r²SCAN gives tantalum at the coincidence-lattice interface of iridium (111) with the titanium-terminated (111) face of TiN (one solute atom per 1.02 nm², with TiN strained 0.8% and 0.8% to fit a 16:13 surface-cell match at 13.9° rotation) (remark: not checked against measurements; an idealized interface, with no sites tried inside the TiN; the conductor would break within itself first) a free-surface segregation energy of a solute from a substitutional site in bulk Ir to the Ir fracture surface (negative if bound) of -0.28 eV. r²SCAN gives sulfur at the Σ5 (210)[001] symmetric tilt grain boundary in fcc iridium (area per solute atom of 0.83 nm²) (remark: not checked against measurements; the fracture surfaces are metastable) a solute energy at the most stable free-surface site on either side of the fracture, relative to substitutional solution in bulk Ir (negative = segregates) of -5.59 eV.